Calculations on O at the Σ9 (114)[1-10] symmetric tilt boundary in body-centred cubic Mo (interstitial dopant, areal concentration 1.19×10¹⁸ m⁻²) with r2SCAN + Landauer transport (remark: this method missed its lab check on pure metals' clean boundaries) yield a RA_doped − RA_clean of 0.083 fΩ m², a resistance-area product of 0.974 fΩ m², a R̄ of 54.5 % and a Landauer G/A of 0.5596 ×10¹⁵ S/m².